We ran HISS+SOC on LiSrP in P4/nmm, no. 129 (remark: without LO-TO splitting) and found that its highest optical phonon frequency at Γ is 421 cm-1.
We ran LDA on A15 V₃Pt in Pm3̄n, no. 223 ((001) in-plane biaxial strain of +0.8%) and found that its DOS near EF (about ±0.2 eV) is 1.410 states/eV per atom, its E(ε) − E(0) is 2.498 meV atom⁻¹ and its average of the two in-plane principal stresses (tension taken as positive) is 3.803 GPa.
We ran LDA on TiV3 in P4/nmm and found that its DOS near EF (about ±0.2 eV) is 1.700 states/eV per atom.
When PbGe₄C in I4̄m2, no. 119 (external pressure of 3 GPa) is calculated with LDA (remark: without LO-TO splitting), the highest optical phonon frequency at Γ is 490 cm-1.
When D022 titanium trialuminide in I4/mmm, no. 139 is calculated with HSE12s (remark: without LO-TO splitting), the highest optical phonon frequency at Γ is 364 cm-1.
We ran HSEsol on SrIn₂H₂ in P3̄m1, no. 164 and found that its theoretical electronic band gap is 0.00 eV.
We ran OFR2 on ZrTiN₂ in R3̄m, no. 166 and found that its volume is 10.7 Å³/atom.
When chalcopyrite CdGeP2 in I-42d (-3% biaxial strain in the (110) plane) is calculated with r²SCAN, the E(ε) − E(0) is 18.39 meV atom⁻¹ and the average of the two in-plane principal stresses (tension taken as positive) is -4.421 GPa.
When K₂MgC₂O₆ in R3̄m, no. 166 is calculated with vdW-DF3-opt2, the volume is 11.9 Å³/atom.
When Ca₂MgN₂ in C2/m, no. 12 is calculated with GGA-PBEsol, the theoretical minimum direct band gap is 0.240 eV.
When MgTaRh₂ in P4/mmm, no. 123 is calculated with GGA-PBEsol, the theoretical electronic band gap is 0.00 eV.
When V₂Ni in Fmmm, no. 69 ((010) in-plane biaxial strain of +1%) is calculated with r²SCAN, the lowest zone-center optical phonon frequency (negative if imaginary) is 146.0 cm-1.
When NaLuAs2O7 in C2 (on the lattice of NaScAs2O7) is calculated with r²SCAN, the lowest zone-center optical phonon frequency (negative if imaginary) is 60.96 cm-1, the mean electronic dielectric constant ε∞ is 3.025 and the orientationally averaged refractive index in the long-wavelength limit is 1.739.
We ran r²SCAN on CdHg2Zn2Se5 in I-4m2 and found that its enthalpy of formation is -0.57 eV per atom.
We ran MACE-MPA-0 (machine-learned potential) on K₂TiTeO₆ in Fm3̄m, no. 225 (remark: without LO-TO splitting) and found that its highest optical phonon frequency at Γ is 741 cm-1.
When TiCu₂Al in F4̄3m, no. 216 is calculated with r²SCAN, the DOS near EF (about ±0.2 eV) is 0.545 states/eV per atom, the ⟨vF⟩ is 3.545 10⁵ m/s, the direction-averaged ωp is 4.128 eV and the ⟨ρλ⟩ (orientational average) is 11.55 10⁻¹⁶ Ω m².
When Sc₃InN₄ in I4/mmm, no. 139 (external pressure of 1.5 GPa) is calculated with r²SCAN, the theoretical minimum direct band gap is 1.099 eV.
We ran LAK on RuRh in P6̄m2, no. 187 and found that its theoretical electronic band gap is 0.00 eV.
We ran r2SCAN+D3(BJ) on Mg₂SnSiN₄ in I4̄2m, no. 121 ([100] axis strained uniaxially by -4.5%) (remark: without LO-TO splitting) and found that its highest optical phonon frequency at Γ is 803 cm-1.
We ran r²SCAN on TlInBi₂O₈ in C2/m, no. 12 and found that its average distance from In to its 6 nearest neighbors is 2.165 Å and its average distance from Tl to its 6 nearest neighbors is 2.275 Å.
When YSc2AlN4 in Pm is calculated with GGA-PBEsol, the enthalpy of formation is -1.66 eV per atom.
We ran r²SCAN on SrAg2PtGe in I4mm and found that its DOS near EF (about ±0.2 eV) is 0.458 states/eV per atom, its direction-averaged ωp is 4.961 eV, its unscreened plasma energy in the basal plane is 4.458 eV, its c-axis unscreened plasma energy is 5.838 eV, its ⟨ρλ⟩ (orientational average) is 13.45 10⁻¹⁶ Ω m² and its product of resistivity and electron mean free path in the ab plane is 16.38 10⁻¹⁶ Ω m².
We ran HISS on Hf₃Se₄Te₂ in C2/m, no. 12 and found that its theoretical minimum direct band gap is 1.091 eV.
When AuGaSe₂ in P4₂/m, no. 84 is calculated with TPSS, the conduction-band effective mass is 0.90 mₑ.